Computed values

CaNi4B (calcium nickel boride) (P6/mmm) by r2SCAN, for the best-conducting or the mean polarisation → energy of the lowest-lying plasmon mode for the most conducting or the mean polarization 13.28 eV
intermetallic K4Na4Ni3Ga4 (P-3m1) by r2SCAN+rVV10, for the best-conducting or the mean polarisation → energy of the lowest-lying plasmon mode for the most conducting or the mean polarization 5.10 eV
BaNb5O8 (barium niobium oxide) (P4/m) by r2SCAN, for the best-conducting or the mean polarisation (remark: above a zero of ε1 at 0.70 eV that is too damped to count) → energy of the lowest-lying plasmon mode for the most conducting or the mean polarization 2.99 eV
Li2Ca5Hf10N16 (lithium calcium hafnium nitride) (R-3m) by r2SCAN+rVV10, for the best-conducting or the mean polarisation → energy of the lowest-lying plasmon mode for the most conducting or the mean polarization 1.71 eV
YRu2Ge2 (yttrium ruthenium germanide) (I4/mmm) by r2SCAN, for the best-conducting or the mean polarisation → energy of the lowest-lying plasmon mode for the most conducting or the mean polarization 17.81 eV
MnP-type PdGe (Pnma) by r2SCAN, for the best-conducting or the mean polarisation → energy of the lowest-lying plasmon mode for the most conducting or the mean polarization 17.84 eV
YSbTe4 (P4/nmm) by r2SCAN+rVV10, for the best-conducting or the mean polarisation → energy of the lowest-lying plasmon mode for the most conducting or the mean polarization 16.84 eV
TaBeB (tantalum beryllium boride) (P-6m2), wavelength: 633, thickness: 10 by PBEsol, for the best-conducting or the mean polarisation → energy of the lowest-lying plasmon mode for the most conducting or the mean polarization 22.18 eV
YAl (Cmcm) by r2SCAN, for the best-conducting or the mean polarisation → energy of the lowest-lying plasmon mode for the most conducting or the mean polarization 13.45 eV
LiCuS4 (lithium copper sulfide) (Pna21) by r2SCAN, for the best-conducting or the mean polarisation → energy of the lowest-lying plasmon mode for the most conducting or the mean polarization 1.92 eV
WTe (P63/m) by r2SCAN+rVV10, for the best-conducting or the mean polarisation → energy of the lowest-lying plasmon mode for the most conducting or the mean polarization 19.98 eV
SeI2Br (Imm2), wavelength: 633, thickness: 10 by r2SCAN, for the best-conducting or the mean polarisation → energy of the lowest-lying plasmon mode for the most conducting or the mean polarization 2.87 eV, ħω at interband Im ε = 1 (best-conducting or mean polarization) 1.84 eV
LiMgGa (Pnma), wavelength: 350, thickness: 10 by PBEsol, for the best-conducting or the mean polarisation → energy of the lowest-lying plasmon mode for the most conducting or the mean polarization 12.15 eV
intermetallic LiSrIn (Pnma), wavelength: 300, thickness: 10 by PBE, for the best-conducting or the mean polarisation → energy of the lowest-lying plasmon mode for the most conducting or the mean polarization 9.69 eV
TiTeSe (P-3m1) by r2SCAN, for the best-conducting or the mean polarisation → energy of the lowest-lying plasmon mode for the most conducting or the mean polarization 6.39 eV
Nb3Si2 (niobium silicide) (P4/mbm) by r2SCAN+rVV10, for the best-conducting or the mean polarisation → energy of the lowest-lying plasmon mode for the most conducting or the mean polarization 20.65 eV
intermetallic CaCu2Al2 (I4/mmm), wavelength: 555, thickness: 10 by PBEsol, for the best-conducting or the mean polarisation → energy of the lowest-lying plasmon mode for the most conducting or the mean polarization 12.81 eV
NaCl-type InSb by r2SCAN+rVV10, for the best-conducting or the mean polarisation → energy of the lowest-lying plasmon mode for the most conducting or the mean polarization 13.66 eV
BaPtSi (P63/mmc) by r2SCAN, for the best-conducting or the mean polarisation → energy of the lowest-lying plasmon mode for the most conducting or the mean polarization 11.56 eV
Zr3Be2C4 (zirconium beryllium carbide) (R-3m) by r2SCAN+rVV10, for the best-conducting or the mean polarisation → energy of the lowest-lying plasmon mode for the most conducting or the mean polarization 20.42 eV
ScCo3B2 (scandium cobalt boride) (P6/mmm) by r2SCAN, for the best-conducting or the mean polarisation (remark: above a zero of ε1 at 2.70 eV that is too damped to count) → energy of the lowest-lying plasmon mode for the most conducting or the mean polarization 16.04 eV
ScNiSi3 (scandium nickel silicide) (Cmmm) by r2SCAN+rVV10, for the best-conducting or the mean polarisation → energy of the lowest-lying plasmon mode for the most conducting or the mean polarization 18.34 eV
Sr4NiAu (Pmc21) by r2SCAN, for the best-conducting or the mean polarisation → energy of the lowest-lying plasmon mode for the most conducting or the mean polarization 4.53 eV
Zr3P2Te (P63/mmc) by r2SCAN, for the best-conducting or the mean polarisation (remark: above a zero of ε1 at 2.68 eV that is too damped to count) → energy of the lowest-lying plasmon mode for the most conducting or the mean polarization 18.77 eV
intermetallic LiIn3Bi (R3m) by r2SCAN+rVV10, for the best-conducting or the mean polarisation (remark: above a zero of ε1 at 0.76 eV that is too damped to count) → energy of the lowest-lying plasmon mode for the most conducting or the mean polarization 11.45 eV
intermetallic PtInSn (F-43m) by r2SCAN, for the best-conducting or the mean polarisation (remark: above a zero of ε1 at 2.01 eV that is too damped to count) → energy of the lowest-lying plasmon mode for the most conducting or the mean polarization 13.53 eV
intermetallic Li2BaBi2 (P4/nmm), wavelength: 633, thickness: 10 by r2SCAN, for the best-conducting or the mean polarisation → energy of the lowest-lying plasmon mode for the most conducting or the mean polarization 1.99 eV
Lu2NiRu (Fm-3m), wavelength: 633, thickness: 10 by PBEsol, for the best-conducting or the mean polarisation → energy of the lowest-lying plasmon mode for the most conducting or the mean polarization 11.63 eV
ThRh2Si2 (I4/mmm) by r2SCAN, for the best-conducting or the mean polarisation → energy of the lowest-lying plasmon mode for the most conducting or the mean polarization 16.58 eV
Pd4SiP (P4/mmm), wavelength: 532, thickness: 10 by PBEsol, for the best-conducting or the mean polarisation → energy of the lowest-lying plasmon mode for the most conducting or the mean polarization 19.94 eV
Mg4Al4Si3 (magnesium aluminum silicide) (Immm) by r2SCAN, for the best-conducting or the mean polarisation → energy of the lowest-lying plasmon mode for the most conducting or the mean polarization 14.89 eV
HgMo6S8 (mercury molybdenum sulfide) (R-3) by r2SCAN, for the best-conducting or the mean polarisation (remark: above a zero of ε1 at 0.70 eV that is too damped to count) → energy of the lowest-lying plasmon mode for the most conducting or the mean polarization 22.08 eV